Simulation summary

[PW91] Pt2GeSi, (100) film, about 7 Å thick ({110} on the underlying tetragonal axes): vacuum work function = 4.93 eV
[PBE] ordered NbAs0.5P0.5 (space group Pc), (010) face, thickness t = 4.8 Å: vacuum work function = 4.60 eV